Simulation summary

| compound | symmetry | case | functional | remark | result |
|---|---|---|---|---|---|
| aqueous-phase [Co(C2H6O2)(H2O)4]2+ | - | octahedral, quartet, ligand bound by 2 alcohol OH, protonated at coordinated alcohol O ×2; ligand, in any protonation state: ethylene glycol | ωB97M-V/SMD//B3LYP-D4 with no outer waters | - | HOMO energy -10.605 eV; E(LUMO) (may correspond to a diffuse state) 0.413 eV; continuum solvation energy -873.5 kJ/mol; dipole moment in the center-of-mass frame 5.17 D |
| pristine surface of amorphous InGaZnO4 | - | Cl atom (bonded to In, and to In of the surface) of intact adsorbed InCl3, adsorbed at an areal density of 0.86/nm² | PBEsol ΔSCF on r2SCAN+rVV10 geometries | not checked against measurements; one small patch, and a learned potential made the glass | ΔBE(Cl 2p3/2) vs. Cl bonded to In in InCl3(g) -1.39 eV |
| otherwise hydrogen-terminated Si(110) surface | - | band of the rock of SiH3 bonded to Si (2 modes per cell) at the reacting site after the step Si2H6(g) → Si2H5* + H* (at two bonded surface atoms (bare Si and bare Si)), in-plane cell area of 1.3 nm² | PBEsol | not checked against measurements; the product may have lower forms | per-cell infrared absorption intensity for light polarized normal to the surface 9.6 km/mol |
| zinc-blende GaAs | - | H interstitial defect, +1 charge state, 1 × 10²⁰ defects per cm³, excluding phonon scattering by free carriers | PBEsol (partly with r2SCAN force constants) + T-matrix and Boltzmann transport | the same calculation in r2SCAN missed its lab check on dopants that give free carriers; the defect's scattering is probably a little low; from a small supercell, whose images affect the defect strongly; rough, as an atom is too loosely held to be harmonic | average rate of phonon scattering by defects at 0.5 THz 0.14 ns⁻¹; average rate of phonon scattering by defects at 1 THz 5.8 ns⁻¹; average rate of phonon scattering by defects at 1.5 THz 100 ns⁻¹; average rate of phonon scattering by defects at 2 THz 45 ns⁻¹; average rate of phonon scattering by defects at 3 THz 31 ns⁻¹; average rate of phonon scattering by defects at 4 THz 5.9 ns⁻¹ |
| TaAs | I41md | free-standing 1.01 nm diameter [100] nanowire, 16 atoms per repeat, as Ta8As8 | r²SCAN | this method missed its lab check on elements' work functions; partly reconstructed from the ideal cut | WF 4.31 eV |
| wurtzite GaN | - | Sn-for-Ga substitution, q = +1 | r²SCAN | - | q_Bader(N) averaged over 3 atoms 2.0 Å from the defect center -1.60 e; Bader charge of one N atom 2.1 Å from the defect center -1.60 e; Bader charge of one N atom 3.2 Å from the defect center -1.62 e; q_Bader(Ga) averaged over 10 atoms 3.2 Å from the defect center 1.62 e |
| amorphous In-Ga-Zn oxide (In:Ga:Zn = 4:2:3) | - | O atom (bonded to 1 In and 3 Zn; 2.89 Å from the defect) at an O vacancy holding two H (charge +2; as one H on metal and a hydroxyl; the missing O was bonded to 3 In and 1 Zn; nearest metals In at 2.0 Å, Zn at 2.1 Å, In at 2.3 Å, In at 2.7 Å and Ga at 3.1 Å) | r²SCAN | not checked against measurements; a learned potential made the glass; without the cell's charged background, about 0.2 eV higher per unit of positive charge; with the core hole its sign may differ | initial-state O 1s binding energy relative to the average for oxygen in the defect-free film 0.29 eV; initial-state O 1s core-level binding energy shift relative to the same atom in the defect-free structure 0.58 eV |
| amorphous indium zinc oxide with an atomic In:Zn ratio of 1:1 | - | O atom (bonded to 1 In and 3 Zn; 3.87 Å from the defect) at interstitial H (charge -1; as H on metal; nearest metals In at 1.8 Å, Zn at 1.9 Å, In at 2.5 Å, In at 2.8 Å and Zn at 2.8 Å) | r²SCAN | such values missed their lab check; a learned potential made the glass; usually not the lowest form at this charge | oxygen-17 quadrupolar coupling C_Q -1.40 MHz; asymmetry parameter η of the electric field gradient tensor 0.55 |
| gaseous CoI(CO)3 | - | name: tricarbonyliodocobalt | binary-encounter-Bethe (BEB) theory on Hartree-Fock orbitals with an ωB97M-V threshold | not checked against measurements; its ionization threshold is unsure; Hartree-Fock's electronic state may differ from DFT's; a ground state's spin is unsure | total electron-impact ionization cross section at 70 eV 14.8 Å²; total electron-impact ionization cross section at 100 eV 14.7 Å²; total electron-impact ionization cross section at 200 eV 12.3 Å²; total electron-impact ionization cross section at 500 eV 7.67 Å²; total electron-impact ionization cross section at 1000 eV 4.80 Å² |
| methylated amorphous SiO2 with 2.8 Si-CH3/nm² and 1.4 OH/nm² (model of SiOCH) | - | reaction O-[C4H12NSi]* + RuCp2 → O-Ru(C5H5)* + [C4H12NSi]C5H5 (RuCp2 = bis(cyclopentadienyl)ruthenium) at a full inhibitor layer of bis(dimethylamino)dimethylsilane (bound by SiMe2(NMe2)2 + H* → SiC4H12N* + C2H7N; 0.7 per nm²), A = 1.45 nm² per cell | optB88-vdW//r2SCAN+rVV10 | not checked against measurements; one patch of a glass that a learned potential made; the slab may have a lower form | energy of the adsorbed products relative to the separated reactants 2.05 eV; ΔE_rxn (separated reactants → separated products) 3.45 eV |
| RuAl(110) (clean surface) | - | I atom (bonded to 2 Ru of the surface) of reacted SiH2I2 (split into SiH (on Ru), H (on Ru), I (on Ru) and I (on Al and Ru)), adsorbed at an areal density of 1.00/nm² | RPBE ΔSCF on r2SCAN+rVV10 geometries | its lab check passed, but had no case like this; other products may be lower | binding energy of the I 3d5/2 photoemission line (zero at the Fermi level, calibrated using one measured line) 619.67 eV |
| gas-phase dissociative electron attachment e⁻ + InMe2I → InMe2 + I⁻ | - | - | CCSD(T)//ωB97X-D3(BJ) | not checked against measurements | thermochemical threshold Eth(0 K) 0.22 eV |
| bare Ru(0001) vs. a-SiO2 (4.1 OH/nm²) | - | initial uptake of MoOF4 with no inhibitor, gas-phase precursor at a pressure of 10 Pa | transition-state theory on optB88-vdW//r2SCAN+rVV10 (no better than guessing on published processes) | r2SCAN+rVV10 missed its lab check on sticking probabilities; first steps on ideal surfaces, not a film's selectivity; one patch of a glass that a learned potential made; the limits are for a further step that takes 1 s or no time; the slab has a lower form; this approach missed its lab check on selectivity; uptake on Ru(0001) may be too high | lower limit of log10 r_uptake(Ru(0001)) − log10 r_uptake(SiO2) at 400 °C -1.4; lower limit of log10 r_uptake(Ru(0001)) − log10 r_uptake(SiO2) at 550 °C -3.3; upper end of the range of log10(rate on Ru(0001) / rate on SiO2) for uptake at 400 °C 0.8; upper end of the range of log10(rate on Ru(0001) / rate on SiO2) for uptake at 550 °C 1.5 |
| B solute atom at the [001] symmetric tilt Σ5 (310) grain boundary in face-centred cubic Ir | - | 1 solute atom per 0.94 nm² | r²SCAN | not checked against measurements | free-surface segregation energy from an interstitial site in bulk Ir (negative if bound), solute left where the cleavage finds it -2.06 eV |
| CuAu-I AlGaAs2 | - | Bi-for-Ga substitution, ordered phase of the alloy | HSE06 | - | closest bismuth–arsenic distance, charge state +2 2.66 Å; off-centre displacement of the Bi atom at charge +2 0.01 Å; closest bismuth–arsenic distance, charge state +1 2.72 Å; off-centre displacement of the Bi atom at charge +1 0.02 Å; closest bismuth–arsenic distance, charge state 0 2.76 Å; off-centre displacement of the Bi atom at charge 0 0.09 Å |
| free pair of neutral helium and beryllium atoms | - | lowest potential curve found, separated-atom asymptote set to zero | scalar-relativistic Hartree-Fock | not checked against measurements | pair interaction energy at an interatomic distance of 2 Å 0.645 eV; pair interaction energy at an interatomic distance of 2.2 Å 0.419 eV; pair interaction energy at an interatomic distance of 2.4 Å 0.266 eV; pair interaction energy at an interatomic distance of 2.6 Å 0.165 eV; pair interaction energy at an interatomic distance of 2.8 Å 0.102 eV; pair interaction energy at an interatomic distance of 3 Å 0.062 eV |